Computed values

Q: What does r2SCAN+rVV10 give for AuPd₂Te₆ [P3̄1m] (-2.4% equibiaxial strain in (0001)) (remark: doubtful)?
A: The density of states within about 0.2 eV of the Fermi level is 0.494 states/eV per atom.

Q: What does r2SCAN give for Ga₃AlN₂As₂ [R3m]?
A: The density of states within about 0.2 eV of the Fermi level is 0.107 states/eV per atom.

Task: estimate the LDA (VWN) result for CoTi₂ [I4/mmm] (uniaxial ε_[110] = +2.4%, ε⊥ = 0).
Answer: density of states within about 0.2 eV of the Fermi level 0.996 states/eV per atom, mean Fermi velocity 2.544 10⁵ m/s and largest spin moment on one atom 0.000 μB

Q: What does WC give for GaMnSbS [R3m] (remark: not the ground state)?
A: The density of states within about 0.2 eV of the Fermi level is 0.105 states/eV per atom, the spin polarisation near the Fermi level is -59.76 % and the largest spin moment on one atom is 4.537 μB.

Q: What does PBEsol give for rock-salt NbC [Fm-3m] (+1.6% biaxial strain in the (110) plane)?
A: The density of states within about 0.2 eV of the Fermi level is 0.369 states/eV per atom, the mean Fermi velocity is 7.944 10⁵ m/s, the energy relative to the unstrained cell is 11.25 meV/atom and the mean in-plane stress, positive in tension is 10.09 GPa.

Q: What does PBEsol give for Rh₂Sr₂GeSi [P4mm] (-3% equibiaxial strain in (001))?
A: The density of states within about 0.2 eV of the Fermi level is 0.509 states/eV per atom and the mean in-plane stress, positive in tension is -4.261 GPa.

Q: What does HSE06 give for PdSrSb [P6₃/mmc]?
A: The density of states within about 0.2 eV of the Fermi level is 0.445 states/eV per atom, the elastic constant C11 is 93.72 GPa, the elastic constant C12 is 104.7 GPa, the elastic constant C13 is 25.80 GPa, the elastic constant C33 is 70.58 GPa and the elastic constant C44 is 22.25 GPa.

Q: What does LDA give for Cu₂SiSe₄ [I4̄2m] ((110) in-plane biaxial strain of +2.4%, no out-of-plane cell relaxation)?
A: The density of states within about 0.2 eV of the Fermi level is 0.859 states/eV per atom.

Task: estimate the PBEsol result for Sc₂Rb₂P₂S [I4/mmm].
Answer: density of states within about 0.2 eV of the Fermi level 0.336 states/eV per atom

Task: estimate the AM05 result for PbNiMgLi [F4̄3m].
Answer: density of states within about 0.2 eV of the Fermi level 0.335 states/eV per atom and mean Fermi velocity 7.755 10⁵ m/s

Q: What does AM05 give for TaZrSr₂O₆ [Fm3̄m] (lattice fixed to that of Ba₂ZrTaO₆)?
A: The density of states within about 0.2 eV of the Fermi level is 0.202 states/eV per atom.

Q: What does WC give for Ni3Ge [Fm-3m]?
A: The density of states within about 0.2 eV of the Fermi level is 0.692 states/eV per atom and the mean Fermi velocity is 4.454 10⁵ m/s.

Q: What does r2SCAN give for AuPdLa₂O₆ [R3̄]?
A: The density of states within about 0.2 eV of the Fermi level is 0.353 states/eV per atom.

Task: estimate the PBEsol result for HgSn₂BeSe₄ [P2/m].
Answer: density of states within about 0.2 eV of the Fermi level 0.253 states/eV per atom

Q: What does r2SCAN give for A15 trimolybdenum silicide [Pm3̄n] (uniaxial ε_[001] = -4.5%, ε⊥ = 0) (remark: doubtful)?
A: The density of states within about 0.2 eV of the Fermi level is 0.455 states/eV per atom.

Q: What does PBEsol give for PdSr₃La [I4mm]?
A: The density of states within about 0.2 eV of the Fermi level is 1.085 states/eV per atom, the shear modulus (Hill average) is 10.80 GPa, the Young's modulus (Hill average) is 27.00 GPa, the elastic constant C11 is 39.04 GPa, the elastic constant C12 is 12.44 GPa and the elastic constant C13 is 10.00 GPa.

Q: What does PBEsol give for Pd4In2SnSb [Pm]?
A: The density of states within about 0.2 eV of the Fermi level is 0.319 states/eV per atom.

Task: estimate the r2SCAN result for AlTaTi₂ [P4/mmm].
Answer: density of states within about 0.2 eV of the Fermi level 1.002 states/eV per atom and mean Fermi velocity 3.440 10⁵ m/s

Task: estimate the r2SCAN result for AlW₂C [P6₃/mmc] (+1.12% shear, axes [112̄0] and [0001]).
Answer: density of states within about 0.2 eV of the Fermi level 0.601 states/eV per atom, energy relative to the unstrained cell 0.730 meV/atom and shear stress 1.588 GPa

Task: estimate the r2SCAN+rVV10 result for Cl (elemental chlorine) [I4/mmm].
Answer: density of states within about 0.2 eV of the Fermi level 0.406 states/eV per atom and mean Fermi velocity 12.22 10⁵ m/s

Q: What does HSE06 give for GaIn₃As₃Sb [P4/mmm]?
A: The density of states within about 0.2 eV of the Fermi level is 0.432 states/eV per atom.

Task: estimate the r2SCAN result for Pt2CuAl4 [I4/mmm].
Answer: density of states within about 0.2 eV of the Fermi level 0.295 states/eV per atom, shear modulus (Hill average) 65.95 GPa, Young's modulus (Hill average) 170.0 GPa, elastic constant C11 253.3 GPa, elastic constant C13 94.74 GPa and elastic constant C33 213.9 GPa

Task: estimate the PBEsol result for Ni₄PdCo₃ [C2/m] (P = 5 GPa).
Answer: density of states within about 0.2 eV of the Fermi level 1.104 states/eV per atom, spin polarisation near the Fermi level -71.46 % and largest spin moment on one atom 1.703 μB

Task: estimate the rSCAN result for MoReIrGe [F-43m] (on the lattice of MoMnIrGe).
Answer: density of states within about 0.2 eV of the Fermi level 0.944 states/eV per atom and mean Fermi velocity 2.969 10⁵ m/s

Q: What does WC give for SnTa2Se4 [C2/m]?
A: The density of states within about 0.2 eV of the Fermi level is 0.421 states/eV per atom.

Q: What does PBEsol give for GaRh₂YSi [P4/nmm]?
A: The density of states within about 0.2 eV of the Fermi level is 0.629 states/eV per atom, the shear modulus (Hill average) is 44.68 GPa, the Young's modulus (Hill average) is 122.5 GPa, the elastic constant C11 is 198.5 GPa, the elastic constant C12 is 138.4 GPa and the elastic constant C13 is 136.5 GPa.

Q: What does r2SCAN give for Sn₂NiPd₄Au [Amm2]?
A: The density of states within about 0.2 eV of the Fermi level is 0.431 states/eV per atom.

Q: What does MS2 give for Sc₄GeSe₃ [Cmmm]?
A: The density of states within about 0.2 eV of the Fermi level is 0.417 states/eV per atom.

Q: What does MVS give for Al₂Pd₅Lu [I4/mmm] (lattice fixed to that of NpPd₅Al₂)?
A: The density of states within about 0.2 eV of the Fermi level is 0.275 states/eV per atom.

Q: What does HSEsol give for Sn₃Ge₂ [Cm]?
A: The density of states within about 0.2 eV of the Fermi level is 0.368 states/eV per atom.

Q: What does HSE06 give for ReW₈ [I4/mmm]?
A: The density of states within about 0.2 eV of the Fermi level is 0.438 states/eV per atom.

Q: What does r2SCAN+SOC give for Pd₈Hf [I4/mmm]?
A: The density of states within about 0.2 eV of the Fermi level is 0.862 states/eV per atom.